## clean (110) surface of RuAl, surface Ru atom (bonded to 6 Al and 4 Ru, and to C and O of the adsorbate; 0.1 Å above the adsorbate-free surface's top heavy atom) beside reacted HCOOH (split into CHO2 (on Al and Ru) and H (on Ru)), surface coverage 1.00 nm⁻²
r²SCAN ΔSCF on r²SCAN+rVV10 geometries results
remark: its lab check passed, but had no case like this; its calibration, in a metal, may not carry over; other products may be lower
ruthenium 3d5/2 electron binding energy below the Fermi level after calibration against a single experimental peak: 278.74 eV

## bare Ru(0001), surface Ru atom (bonded to 9 Ru, and to O and C of the adsorbate; level with the adsorbate-free surface's top heavy atom; one of 3 alike) beside intact adsorbed tricarbonyl(1,3-cyclohexadiene)ruthenium, coverage 0.99 per nm²
PBEsol ΔSCF on r²SCAN+rVV10 geometries results
remark: its lab check passed, but had no case like this; at best metastable, as a reacted form is lower
ruthenium 3d5/2 electron binding energy below the Fermi level after calibration against a single experimental peak: 279.95 eV
Ru 3d5/2 relative binding energy (substrate line set to zero): -0.05 eV